DFT results

Tb2Co2I (P6_3/mmc); DFT-r2SCAN; √⟨u²⟩ per Cartesian component for Tb at 0 K: 0.036 Å; √⟨u²⟩ per Cartesian component for Co at 0 K: 0.045 Å; √⟨u²⟩ per Cartesian component for I at 0 K: 0.042 Å
GaAlN2 (Pmc2_1); DFT-r2SCAN; hole Fröhlich polaron binding energy: 165 meV; binding energy E_b of the Frohlich electron polaron: 59 meV
Hf4AlC2S (P-6m2); DFT-r2SCAN; λ: 0.17; proportion of the total e-ph coupling strength λ carried by the three lowest-lying branches: 17 %; superconducting critical temperature T_c: 0.00 K; superconducting critical temperature T_c (anisotropic calculation): 0.00 K; Sommerfeld constant γ including the electron-phonon factor (1 + λ): 4.1 mJ/(K² mol of formula units); spin-summed Fermi-level DOS: 0.18 per eV per atom
BaAgAuF6 (C2); DFT-r2SCAN; Fröhlich polaron constant α of conduction electrons: 6.76; Fröhlich electron-phonon coupling parameter for holes: 5.03; polaron binding energy E_p (holes): 134 meV; average ħω_LO: 25 meV
CoNi2 (Immm); DFT-PBEsol; Drude plasma energy ħω_p in the majority-spin channel: 5.3 eV; majority-spin density of states at the Fermi level: 0.16 per eV per atom; EPC constant λ (majority spin): 0.057; transport EPC parameter in the majority spin channel: 0.055; ħω_p (minority spin): 3.4 eV; density of states at the Fermi energy in the minority spin channel: 0.64 per eV per atom
RbPSeS2 (Immm), 300 K; r²SCAN+rVV10; phonon frequency at which cumulative κ_lat reaches 50% of the total: 33 cm^-1; phonon frequency at which cumulative κ_lat reaches 90% of the total: 301 cm^-1
Mg3Nb6O11 (P-3m1), electrons; r²SCAN+SOC (remark: The undoped crystal's own electrons and holes change the coefficient by 10 μV/K or more up to 10¹⁹ per cm³ at 600 K and up to 10²⁰ at 900 K, and the second set's often at heavier doping and lower temperature too. Those values hang on the gap, and on giving electrons and holes the same relaxation time. r2SCAN usually makes a gap too narrow. HSE06 gives these bands a gap of 1.20 eV); absolute Seebeck coefficient S(T = 300 K) at doping level N = 1e+18 cm⁻³: -622 μV/K; absolute Seebeck coefficient S(T = 300 K) at doping level N = 1e+19 cm⁻³: -425 μV/K; absolute Seebeck coefficient S(T = 300 K) at doping level N = 1e+20 cm⁻³: -234 μV/K; absolute Seebeck coefficient S(T = 300 K) at doping level N = 1e+21 cm⁻³: -76 μV/K
DyTaO4 (C2/c), at 600 K; DFT-r2SCAN; phonon frequency below which 50% of the heat is carried for a grain size of 100 nm: 83 cm^-1; phonon frequency below which 90% of the heat is carried for a grain size of 100 nm: 412 cm^-1
Si2Te3S (Cm), electron transport; r²SCAN+SOC (remark: The undoped crystal's own electrons and holes change the coefficient by 10 μV/K or more up to 10¹⁸ per cm³ at 900 K, and the second set's often at heavier doping and lower temperature too. Those values hang on the gap, and on giving electrons and holes the same relaxation time. r2SCAN usually makes a gap too narrow. HSE06 gives these bands a gap of 1.38 eV); absolute Seebeck coefficient S(T = 300 K) at doping level N = 1e+18 cm⁻³: -419 μV/K; absolute Seebeck coefficient S(T = 300 K) at doping level N = 1e+19 cm⁻³: -227 μV/K; absolute Seebeck coefficient S(T = 300 K) at doping level N = 1e+20 cm⁻³: -77 μV/K
GeO (Pmn21), holes; r²SCAN+SOC; absolute Seebeck coefficient S(T = 600 K) at doping level N = 1e+18 cm⁻³: 569 μV/K; absolute Seebeck coefficient S(T = 600 K) at doping level N = 1e+19 cm⁻³: 372 μV/K; absolute Seebeck coefficient S(T = 600 K) at doping level N = 1e+20 cm⁻³: 186 μV/K; absolute Seebeck coefficient S(T = 600 K) at doping level N = 1e+21 cm⁻³: 59 μV/K
SrMnSbF (P4/nmm), F 1s core electrons, reference: LiF, in space group 225; DFT-r2SCAN; core-level shift (CLS): 3.67 eV; initial-state contribution to the core-level shift: 5.40 eV; core-hole screening contribution to the binding energy shift: -1.73 eV
BiMoO4 (Pnc2); r²SCAN+U and HSE06 (remark: signs depend on the cell's orientation); d15: 103 pC/N; d24: 86.7 pC/N; d31: 2.4 pC/N; d32: 3.4 pC/N; d33: 20.5 pC/N